formula  system  method  remark  smallest unit-cell parameter [Å]  intermediate unit-cell dimension [Å]  length of the longest cell axis [Å]  Vf.u. [Å³]  maximum atomic displacement from ideal positions [Å]
α-PbO2-type TiO2 with 1 Y and 1 P both substituting for Ti per 8 formula units  lowest arrangement found, stress-free, space group C2  r2SCAN+rVV10  not checked against measurements; the α-PbO2-type cell is partly reconstructed; the α-PbO2-type cell's phonons weren't tested  4.540  4.881  5.860  32.28  0.96
defect-pyrochlore CaSnO3  stress-free, space group Fd-3m  r2SCAN+rVV10  not checked against measurements; the defect-pyrochlore cell's phonons weren't tested  10.365  10.365  10.365  69.61  0.27
TiO2 (anatase, 8 f.u.) with Zn on 1 of the Ti sites and 2 H in interstitial positions  lowest arrangement found, stress-free, space group P1  r2SCAN+rVV10  not checked against measurements  3.767  3.768  9.667  34.30  0.59
anatase TiO2 supercell of 8 formula units with 1 Mg and 1 W substituting for Ti  lowest arrangement found, stress-free, space group P-42m  r2SCAN+rVV10  not checked against measurements  3.782  3.782  9.644  34.49  0.09